Simulation summary

Crystal	Case	Functional	Remark	Optical charge transition level from -1 to -2 with respect to the VBM of orthorhombic-phase HfO$_2$, positive upward [eV]	Reorganisation energy released in charge state -2 after vertical charge transition from -1 [eV]	Optical charge transition level from -2 to -1 with respect to the VBM of orthorhombic-phase HfO$_2$, positive upward [eV]	Reorganisation energy released in charge state -1 after vertical charge transition from -2 [eV]	ΔQ (-1/-2) [amu^½ Å]
O interstitial near the o-HfO$_2$(100)/a-SiO$_2$ interface	host a-SiO$_2$, depth from interface 1: 1.2 Å, bonded neighbors: 2 O at q = +2, 1 Hf and 1 Si at q = -2	DFT-HSE06	one site in one model; a metastable level; not converged with the cell's size; this method missed its lab check; includes rebonding	5.66	3.41	0.37	1.88	21.0